Simulation summary

At the B1WC level, Ba₂ZrHfO₆ [P4/mmm] shows a calculated smallest direct gap of 4.910 eV. At the PBEsol level, ScAsS₂ [P1] (remark: doubtful) shows a mean electronic relative permittivity of 9.238 and a long-wavelength refractive index (mean over directions) of 3.039. According to LDA, ordered NiAl₀.₅Ga₀.₅ [P4/mmm] (in the unit cell of Pd₂AlGa) has a density of states within about 0.2 eV of the Fermi level of 0.490 states/eV per atom, a mean Fermi velocity of 6.253 10⁵ m/s and a largest spin moment on one atom of 0.000 μB. According to HSE06, RbInF₂Cl₂ [P4/mmm] has a density of 3.473 g/cm³, a mean distance to the nearest neighbour of 2.448 Å, a lattice constant a of 4.222 Å, a lattice constant c of 8.295 Å and a mean distance from the Rb site to its 8 nearest neighbours of 3.427 Å. At the r2SCAN level, Au₃ZnGa₂ [P4/mmm] shows a resistivity times mean free path, ρλ (along c) of 12.26 10⁻¹⁶ Ω m². At the PBEsol level, LaZnCu4 [F-43m] shows a Drude plasma energy (mean over directions) of 4.206 eV, a resistivity times mean free path, ρλ (mean over directions) of 12.49 10⁻¹⁶ Ω m², a Poisson's ratio (Hill average) of 0.373, a longitudinal speed of sound in a polycrystal of 4.184 km/s, a transverse speed of sound in a polycrystal of 1.882 km/s and an elastic Debye temperature of 254.8 K. At the r2SCAN+D3(BJ) level, Ca₃CdO₄ [Pm-3m] shows an energy of formation of -2.80 eV per atom. At the HSE06 level, Ag₂CuAl [Pmmm] shows a lowest optical phonon at the zone centre (negative if imaginary) of 80.07 cm⁻¹. According to rVV10, CaPb₂Br₆ [R-3m] has a lowest optical phonon at the zone centre (negative if imaginary) of 17.00 cm⁻¹. At the r2SCAN level, Ca₂PdSn [P4/mmm] shows a Drude plasma energy (mean over directions) of 5.443 eV, a Drude plasma energy (in the basal plane) of 6.280 eV, a Drude plasma energy (along c) of 3.162 eV, a resistivity times mean free path, ρλ (mean over directions) of 16.40 10⁻¹⁶ Ω m², a resistivity times mean free path, ρλ (in the basal plane) of 12.51 10⁻¹⁶ Ω m² and a resistivity times mean free path, ρλ (along c) of 43.40 10⁻¹⁶ Ω m². At the PBEsol level, CaLu2Au3 [P4/mmm] shows a resistivity at 300 K of 17.0 μΩ cm. According to HSE06+D3(BJ), ordered TiTe₀.₅Se₂.₅ [Pm] has a calculated band gap of 0.00 eV. At the r2SCAN level, HgHfI₆ [R-3] shows a mean electron mass of 0.96 electron masses. According to r2SCAN, KAgCaSeS [P-1] has a density of 3.266 g/cm³, a mean distance to the nearest neighbour of 2.641 Å, a lattice constant a of 5.513 Å, a lattice constant b of 7.417 Å, a lattice constant c of 7.601 Å and a mean distance from the Ca site to its 4 nearest neighbours of 2.823 Å. At the r2SCAN level, YCdInO4 [R3m] shows a calculated band gap of 1.44 eV. According to PET-MAD-S 1.6 (machine-learned potential), chalcopyrite CuInS₂ (+1.5% biaxial strain parallel to (001)) has an energy relative to the unstrained cell of 1.649 meV/atom and a mean in-plane stress, positive in tension of 0.820 GPa.